Simulation summary

BaSrMgBi₂ (Cmc2₁), calculated at 600 K
functional: r2SCAN+rVV10
lattice thermal conductivity: 0.75 W/(m K)
isotopically pure lattice thermal conductivity: 0.75 W/(m K)
lattice thermal conductivity in 100 nm grains: 0.62 W/(m K)
lattice thermal diffusivity: 0.68 mm²/s
isochoric heat capacity: 1.11 MJ/(m³ K)
heat capacity weighted anharmonic linewidth percent of frequency: 3.7

Mn₃PtO₈ (R-3m), calculated at 300 K
functional: r2SCAN+U+rVV10
lattice thermal conductivity: 61 W/(m K)
isotopically pure lattice thermal conductivity: 61 W/(m K)
lattice thermal conductivity in 100 nm grains: 26 W/(m K)
lattice thermal diffusivity: 23 mm²/s
isochoric heat capacity: 2.66 MJ/(m³ K)
heat capacity weighted anharmonic linewidth percent of frequency: 0.33

potassium dithiomolybdate (C2/c), electrons
functional: HSE06 + spin-orbit coupling
Seebeck coefficient at 300 K (doping 1e+18 per cm³): -620 μV/K
Seebeck coefficient at 300 K (doping 1e+19 per cm³): -421 μV/K
Seebeck coefficient at 300 K (doping 1e+20 per cm³): -224 μV/K
Seebeck coefficient at 300 K (doping 1e+21 per cm³): -50 μV/K

YbCu4Ag (F-43m)
functional: r2SCAN meta-GGA
nearest neighbours (Cu–Cu): 2.48 Å
nearest neighbours (Cu–Ag): 2.93 Å
nearest neighbours (Yb–Cu): 2.93 Å

silver(I) phosphate (I-42m), electrons
functional: r2SCAN + spin-orbit coupling
remark: The undoped crystal's own electrons and holes change the coefficient by 10 μV/K or more up to 10¹⁸ per cm³ at 600 K and up to 10¹⁹ at 900 K, and the second set's often at heavier doping and lower temperature too. Those values hang on the gap, and on giving electrons and holes the same relaxation time. r2SCAN usually makes a gap too narrow. HSE06 gives these bands a gap of 1.64 eV
Seebeck coefficient at 900 K (doping 1e+18 per cm³): -172 μV/K
Seebeck coefficient at 900 K (doping 1e+19 per cm³): -205 μV/K
Seebeck coefficient at 900 K (doping 1e+20 per cm³): -144 μV/K

Li₂In₂GeSe₆ (Cc)
functional: r2SCAN+rVV10 and r2SCAN
mean longitudinal polar phonon: 26 meV

Ba3Sr2Si2N6 (C2/c)
functional: r2SCAN + spin-orbit coupling
undoped Seebeck coefficient (best conducting, 900 K): -555 μV/K
undoped Seebeck coefficient (second, 900 K): -730 μV/K
undoped Seebeck coefficient (third, 900 K): -697 μV/K

DyIrSi (Pnma)
functional: r2SCAN meta-GGA
mean on site force constant (Dy): 149 N/m
mean on site force constant (Ir): 151 N/m
mean on site force constant (Si): 161 N/m

Nb₂Si₂O₈(SO₄) (Cc)
functional: r2SCAN meta-GGA
electronic permittivity: 3.17
ionic permittivity: 6.24
refractive index: 1.78
birefringence: 0.039
reflectance below the gap: 0.079
electronic polarisability: 25.1 Å³ per formula unit

BaZn₃Sn₄O₁₂ (Im-3)
functional: r2SCAN meta-GGA
mean phonon frequency (Ba): 142 cm-1
mean phonon frequency (Zn): 160 cm-1
mean phonon frequency (Sn): 212 cm-1
mean phonon frequency (O): 428 cm-1

SrCaF4 (I41/amd)
functional: r2SCAN meta-GGA
highest polar longitudinal frequency: 431 cm-1

AgNiIrF₆ (P-31c), calculated at 300 K
functional: r2SCAN+U
median speed (heat carriers along the worst direction): 1.1 km/s
median lifetime (heat carriers along the worst direction): 8.1 ps

CaRh₂O₄ (Fd-3m)
functional: r2SCAN + spin-orbit coupling
remark: The undoped crystal's own electrons and holes change the coefficient by 10 μV/K or more up to 10¹⁸ per cm³ at 900 K, and the second set's often at heavier doping and lower temperature too. Those values hang on the gap, and on giving electrons and holes the same relaxation time. r2SCAN usually makes a gap too narrow. HSE06 gives these bands a gap of 3.12 eV
undoped carriers of each sign (900 K): 5.6e+16 per cm³

Ca2Pm3Tl4 (P-3m1), Pm 3d core level, reference: fcc promethium, in space group 225
functional: r2SCAN meta-GGA
binding energy shift: 0.91 eV
initial state part of the shift: 0.87 eV
screening part of the shift: 0.04 eV

Sr₂Zr₃O₈ (C2/m), calculated at 300 K
functional: r2SCAN meta-GGA
lattice thermal conductivity: 6.5 W/(m K)
isotopically pure lattice thermal conductivity: 6.5 W/(m K)
lattice thermal conductivity in 100 nm grains: 4.0 W/(m K)
lattice thermal diffusivity: 3.0 mm²/s
isochoric heat capacity: 2.14 MJ/(m³ K)
heat capacity weighted anharmonic linewidth percent of frequency: 2.2

BaSe₂S (P-42₁m)
functional: r2SCAN+rVV10 and r2SCAN
largest shear thickness coupling k2: 3.3 %
largest clamped film e31f: 0.35 C/m²
largest harvesting figure: 1.3 GPa